According to r²SCAN, lanthanum nitride [P63mc] (fixed AcN cell) has a shear modulus (VRH average) of 24.37 GPa, a VRH Young's modulus of 63.55 GPa, an elastic stiffness c11 of 84.57 GPa, an elastic stiffness c12 of 44.99 GPa and an elastic stiffness c13 of 42.23 GPa.
At the PET-OMat-S (machine-learned potential) level, ordered Ge0.5Si0.5SSe [C2] (remark: doubtful: it relaxed to a cell whose proportions differ from the given one's by over 8%) shows a shear modulus (VRH average) of 12.89 GPa, a VRH Young's modulus of 30.91 GPa, a Voigt-Reuss-Hill Poisson ratio ν_VRH of 0.199, a polycrystalline longitudinal elastic wave velocity v_l of 3.203 km/s, a transverse elastic wave velocity in the polycrystal of 1.963 km/s and an elastic-constant Debye temperature T_D of 215.8 K.
According to MACE-MPA-0+D3(BJ) (machine-learned potential), ordered AlTe0.25Se0.5S0.25 [P3m1] has a shear modulus (VRH average) of 12.78 GPa, a VRH Young's modulus of 32.83 GPa, an elastic stiffness c11 of 61.89 GPa, an elastic stiffness c12 of 21.41 GPa, an elastic stiffness c13 of 13.87 GPa and an elastic stiffness c33 of 27.60 GPa.
According to RPBE, KMgP [P4/nmm] has a shear modulus (VRH average) of 19.02 GPa, a VRH Young's modulus of 45.87 GPa, an elastic stiffness c11 of 69.24 GPa, an elastic stiffness c12 of 8.03 GPa and an elastic stiffness c13 of 14.24 GPa.
At the MACE-MPA-0 (machine-learned potential) level, ZrCu2Cd [Fm-3m] shows a shear modulus (VRH average) of 50.45 GPa, a VRH Young's modulus of 131.7 GPa, an elastic stiffness c11 of 150.3 GPa, an elastic stiffness c12 of 94.12 GPa, an elastic stiffness c44 of 74.66 GPa and a Voigt-Reuss-Hill Poisson ratio ν_VRH of 0.305.
At the PET-OMat-S (machine-learned potential) level, FePtNi6 [P4/mmm] shows a shear modulus (VRH average) of 89.15 GPa, a VRH Young's modulus of 231.8 GPa, an elastic stiffness c11 of 264.7 GPa, an elastic stiffness c12 of 158.2 GPa, an elastic stiffness c13 of 155.5 GPa and an elastic stiffness c33 of 269.7 GPa.
At the PET-OMAD-S (machine-learned potential) level, Cd7S6Se [R3m] shows a shear modulus (VRH average) of 16.08 GPa, a VRH Young's modulus of 44.22 GPa, an elastic stiffness c11 of 86.27 GPa, an elastic stiffness c12 of 48.31 GPa, an elastic stiffness c13 of 42.80 GPa and an elastic stiffness c33 of 91.15 GPa.
Experimentally, Ag (Fm-3m) has a shear modulus of 30.3 GPa (293 K, isotropic aggregate), a Young's modulus of 81 GPa (fcc, 293 K), a C11 of 122.2 GPa (fcc, single crystal, 298 K, adiabatic), a C12 of 91.5 GPa (single crystal, 293 K, ultrasonic), a C44 of 46 GPa (fcc, single crystal) and a Poisson's ratio of 0.367 (isotropic). At the CHGNet 0.3.0 (machine-learned potential) level, Ag [Fm-3m] shows a shear modulus (VRH average) of 16.84 GPa, a VRH Young's modulus of 46.96 GPa, an elastic stiffness c11 of 87.55 GPa, an elastic stiffness c12 of 66.96 GPa, an elastic stiffness c44 of 23.43 GPa and a Voigt-Reuss-Hill Poisson ratio ν_VRH of 0.394.
Measurements on InP (F-43m) find a shear modulus of 34 GPa and a Young's modulus of 89 GPa. At the GFN1-xTB (tight binding) level, rock-salt InP [Fm-3m] shows a shear modulus (VRH average) of 51.13 GPa, a VRH Young's modulus of 130.9 GPa and a relative energy vs. the wurtzite polymorph of -13.99 meV per atom.
At the PET-OMAD-S (machine-learned potential) level, InGa2SbAs2 [P3m1] shows a shear modulus (VRH average) of 27.72 GPa, a VRH Young's modulus of 70.93 GPa, an elastic stiffness c11 of 96.02 GPa, an elastic stiffness c12 of 34.97 GPa, an elastic stiffness c13 of 28.31 GPa and an elastic stiffness c33 of 107.1 GPa.
According to SevenNet-l3i5 (machine-learned potential), AgBiF4 [Cmmm] has a shear modulus (VRH average) of 8.79 GPa and a VRH Young's modulus of 24.11 GPa.
At the r²SCAN level, ordered ZnTe0.25Se0.75 [P-43m] shows a shear modulus (VRH average) of 29.24 GPa, a VRH Young's modulus of 75.61 GPa, an elastic stiffness c11 of 85.47 GPa, an elastic stiffness c12 of 48.57 GPa and an elastic stiffness c44 of 39.81 GPa.
According to SevenNet-0 (machine-learned potential), Sn3Si2GeS12 [P1] has a shear modulus (VRH average) of 11.05 GPa, a VRH Young's modulus of 28.23 GPa, a Voigt-Reuss-Hill Poisson ratio ν_VRH of 0.278, a polycrystalline longitudinal elastic wave velocity v_l of 3.394 km/s, a transverse elastic wave velocity in the polycrystal of 1.883 km/s and an elastic-constant Debye temperature T_D of 211.5 K.
At the PET-OMAD-S (machine-learned potential) level, ordered Ta0.5Nb0.5P [P-6m2] shows a shear modulus (VRH average) of 106.4 GPa, a VRH Young's modulus of 268.1 GPa, an elastic stiffness c11 of 253.0 GPa, an elastic stiffness c12 of 111.4 GPa, an elastic stiffness c13 of 155.2 GPa and an elastic stiffness c33 of 380.3 GPa.
According to GGA-PBEsol, ordered GaP0.5As0.5 [P3m1] (fixed In2PAs cell) (remark: doubtful) has a shear modulus (VRH average) of 31.54 GPa, a VRH Young's modulus of 62.82 GPa, an elastic stiffness c11 of 64.19 GPa, an elastic stiffness c12 of 2.02 GPa, an elastic stiffness c13 of -4.59 GPa and an elastic stiffness c33 of 72.84 GPa.
At the SevenNet-l3i5 (machine-learned potential) level, CaLaRu2O6 [Fm-3m] shows a shear modulus (VRH average) of 46.05 GPa, a VRH Young's modulus of 126.5 GPa, an elastic stiffness c11 of 253.9 GPa, an elastic stiffness c12 of 122.8 GPa, an elastic stiffness c44 of 36.24 GPa and a Voigt-Reuss-Hill Poisson ratio ν_VRH of 0.373.
According to GGA-PBE, PbGe3O8 [Cmmm] has a shear modulus (VRH average) of 85.81 GPa and a VRH Young's modulus of 219.9 GPa.
At the PET-OMAD-S (machine-learned potential) level, ordered Cd0.25Hg0.75S0.5Se0.5 [P3m1] shows a shear modulus (VRH average) of 13.50 GPa, a VRH Young's modulus of 37.38 GPa, an elastic stiffness c11 of 72.56 GPa, an elastic stiffness c12 of 47.79 GPa, an elastic stiffness c13 of 39.48 GPa and an elastic stiffness c33 of 84.26 GPa.
According to MACE-MPA-0 (machine-learned potential), RuCoPtSi6 [I4mm] has a shear modulus (VRH average) of 24.83 GPa, a VRH Young's modulus of 70.72 GPa, an elastic stiffness c11 of 186.1 GPa, an elastic stiffness c12 of 117.6 GPa, an elastic stiffness c13 of 158.0 GPa and an elastic stiffness c33 of 203.5 GPa.
At the PET-OMAD-S (machine-learned potential) level, AgPb4Se4S4 [R3m] shows a shear modulus (VRH average) of 8.03 GPa, a VRH Young's modulus of 22.30 GPa, an elastic stiffness c11 of 49.20 GPa, an elastic stiffness c12 of 27.84 GPa, an elastic stiffness c13 of 23.78 GPa and an elastic stiffness c33 of 49.29 GPa.
At the MACE-MPA-0 (machine-learned potential) level, Y2InSn5 [I4/mmm] shows a shear modulus (VRH average) of 19.82 GPa, a VRH Young's modulus of 53.26 GPa, an elastic stiffness c11 of 91.89 GPa, an elastic stiffness c12 of 30.32 GPa, an elastic stiffness c13 of 48.30 GPa and an elastic stiffness c33 of 74.25 GPa.
At the PET-OMAD-S (machine-learned potential) level, Cs2HgGeCl6 [Amm2] shows a shear modulus (VRH average) of 10.93 GPa and a VRH Young's modulus of 28.24 GPa.
At the PET-OMat-S (machine-learned potential) level, lithium aluminum telluride [R-3m] shows a shear modulus (VRH average) of 20.35 GPa, a VRH Young's modulus of 51.01 GPa, an elastic stiffness c11 of 77.26 GPa, an elastic stiffness c12 of 23.83 GPa, an elastic stiffness c13 of 15.77 GPa and an elastic stiffness c33 of 52.62 GPa.
According to GGA-PBE, ordered In0.4Ga0.4Al0.2Sb [R3m] has a shear modulus (VRH average) of 23.18 GPa, a VRH Young's modulus of 58.62 GPa, an elastic stiffness c11 of 74.93 GPa, an elastic stiffness c12 of 26.54 GPa, an elastic stiffness c13 of 21.83 GPa and an elastic stiffness c33 of 82.92 GPa.
According to MACE-MPA-0 (machine-learned potential), Mn2GaAlPb2 [P4mm] has a shear modulus (VRH average) of 20.79 GPa, a VRH Young's modulus of 52.38 GPa, an elastic stiffness c11 of 76.35 GPa, an elastic stiffness c12 of 18.70 GPa, an elastic stiffness c13 of 24.68 GPa and an elastic stiffness c33 of 45.31 GPa.
At the LDA level, SnSi5 [Imm2] (fixed GeSi5 cell) shows a shear modulus (VRH average) of 57.99 GPa and a VRH Young's modulus of 149.0 GPa.
At the MACE-MPA-0+D3(BJ) (machine-learned potential) level, Be2HgZn3S6 [P3m1] shows a shear modulus (VRH average) of 29.39 GPa, a VRH Young's modulus of 78.50 GPa, an elastic stiffness c11 of 117.7 GPa, an elastic stiffness c12 of 56.90 GPa, an elastic stiffness c13 of 51.19 GPa and an elastic stiffness c33 of 168.6 GPa.
At the Stillinger-Weber (force field) level, ordered Cd0.2Zn0.8S [I-4m2] shows a shear modulus (VRH average) of 26.16 GPa, a VRH Young's modulus of 70.32 GPa, an elastic stiffness c11 of 121.0 GPa, an elastic stiffness c12 of 48.97 GPa, an elastic stiffness c13 of 58.02 GPa and an elastic stiffness c33 of 104.0 GPa.
According to PET-MAD-S 1.6 (machine-learned potential), BaCd2Sb2 [P-3m1] (fixed BaCd2As2 cell) has a shear modulus (VRH average) of 19.83 GPa, a VRH Young's modulus of 54.87 GPa, an elastic stiffness c11 of 124.0 GPa, an elastic stiffness c12 of 62.85 GPa, an elastic stiffness c13 of 59.35 GPa and an elastic stiffness c33 of 101.1 GPa.
According to SevenNet-0 (machine-learned potential), Li2NbOsSe6 [R3] has a shear modulus (VRH average) of 11.29 GPa, a VRH Young's modulus of 31.33 GPa, an elastic stiffness c11 of 74.24 GPa, an elastic stiffness c12 of 30.93 GPa, an elastic stiffness c13 of 35.56 GPa and an elastic stiffness c33 of 65.63 GPa.
At the GGA-PBE level, wurtzite Si0.5Ge0.5 shows a shear modulus (VRH average) of 55.25 GPa, a VRH Young's modulus of 131.5 GPa, an elastic stiffness c11 of 153.5 GPa, an elastic stiffness c12 of 36.27 GPa and an elastic stiffness c13 of 21.11 GPa.
According to PET-OMAD-S (machine-learned potential), HfTa2Nb2C5 [P1] (P1 order) has a shear modulus (VRH average) of 154.3 GPa, a VRH Young's modulus of 390.6 GPa, a Γ-point frequency of the computational cell's topmost phonon branch of 689.0 cm-1 and an energy relative to the ordered Cm structure of -2.146 meV per atom.